Calculated properties

At the HSE level, the (100) face of Fe₄Pt₂Pd₂Ni [C2/m, monoclinic] (5.4 Å slab) shows a work function Φ of 4.31 eV. At the HSE06+D3(BJ) level, Hf₂Ti₂SSe₇ [P3m1, trigonal] shows a DOS within ~0.4 eV of E_F of 0.060 states/eV per atom. At the vdW-DF3-opt2 level, NiTl₆ [P4/mmm, tetragonal] shows a DOS within ~0.4 eV of E_F of 0.537 states/eV per atom. According to r²SCAN, Ni₇Al₃ [C2/m, monoclinic] has a DOS within ~0.4 eV of E_F of 0.749 states/eV per atom. At the PET-OMat-S (machine-learned potential) level, Ta on the Nb site in TiNbWAl₉ [Cm, monoclinic] (1-in-5 replacement) shows an energy of substitution of 0.39 eV. At the MACE-MPA-0 (machine-learned potential) level, Sr₃PdSn₃Bi₂ [P6̄2m, hexagonal] shows a ΔE_f of -0.65 eV/atom. At the optB88-vdW level, Ni₅Pt₃Si₄ [I4̄2m, tetragonal] shows a DOS within ~0.4 eV of E_F of 0.446 states/eV per atom and a mixing enthalpy with respect to I4/mmm Pt₂Si and I4/mmm Ni₂Si of -26.09 meV per atom. According to r²SCAN, a neutral Ti vacancy (site 2 of 3) in MgTi5 [P-6m2] (24-atom cell, Ti-rich) has a formation energy E_f of 2.56 eV. At the r²SCAN+rVV10 level, TaCrMo₄C₄ [P2/m, monoclinic] shows a ΔE_f of -0.17 eV/atom. At the r²SCAN level, Ti on the Mo site in Mo₃Te₄ [R3̄, rhombohedral] (1-in-12 replacement) shows an energy of substitution of -0.74 eV. According to DFT-LDA, the (101̄0) face of Pd₂Ag₇ [P3̄1m, trigonal] (12.8 Å slab) has a work function Φ of 4.59 eV. According to TASK, a (110) film of InGaBi2 (about 13 Å thick (on the ordered crystal's own axes), with Sb for the outermost Bi) (remark: doubtful) has a DOS within ~0.2 eV of E_F of 0.341 states/eV per atom. According to GGA-PBEsol, a neutral Sc vacancy (next to 2 As, 3 Bi and 1 Sb) in Sc₄AsSbBi₂ [P2/m, monoclinic] (32 atoms per supercell) has a DOS within ~0.4 eV of E_F of 0.343 states/eV per atom. At the GGA-PBEsol level, Te on the Ca site in orthorhombic calcium metagermanate perovskite (1-in-8 replacement) shows an energy of substitution of 8.03 eV. According to r²SCAN, Ge on the Ti site (site 2 of 5) in HfTi₅N₄O₆ [Cm, monoclinic] (1-in-15 replacement) has an energy of substitution of 5.02 eV. According to PET-MAD-S 1.6 (machine-learned potential), a neutral Ca-on-In antisite defect in CaIn₃ [P6₃/mmc, hexagonal] (24-atom supercell, Ca-rich conditions) has a formation energy E_f of -0.89 eV. According to PET-OMat-S (machine-learned potential), the (110) face of TaNi₂Al₃ [P4/mmm, tetragonal] (8.1 Å slab) has a surface energy per unit area of 1.76 J m⁻². According to GGA-PBEsol, neutral interstitial C in Sc₂TeSe [P6̄m2, hexagonal] (48-atom supercell, referenced to the pure elements) has a formation energy E_f of 2.16 eV. At the HSE level, W substituting for V in Zr2TiVC4 [R3m] (1 in 4) (remark: doubtful: it includes the strain energy of another functional's geometry) shows an energy of substitution of 0.56 eV. At the r²SCAN level, the (110) surface of MgZr2Ti [P4/mmm] (8.5 Å film) shows a DOS within ~0.2 eV of E_F of 1.194 states/eV per atom. At the HISS+SOC level, Pb₂Sn₂S₃Se [P4mm, tetragonal] shows a computed E_gap of 0.25 eV. According to GGA-PBEsol, Cd on the K site in KTaO₃ (potassium tantalate) [Pm3̄m, cubic] (1-in-8 replacement) (remark: doubtful) has an energy of substitution of 3.55 eV. When Co2B (Al2Cu type, I4/mcm) is measured, the saturation moment per atom is 0.507 μB (bulk magnetic measurements). According to r²SCAN+rVV10, Co2B [I4/mmm] has a net spin moment of 0.69 Bohr magnetons per atom. According to r²SCAN50, Sr on the Na site (site 2 of 2) in Na₂LiScCl₆ [R3, rhombohedral] (1-in-6 replacement) has a computed largest spacing between adjacent energy levels near the Fermi level of 4.854 eV, a computed ε(lowest unoccupied) − ε(highest occupied) of 1.594 eV, a M_tot per cell of 1 μ_B and a largest atomic spin magnetic moment of 0.801 μ_B.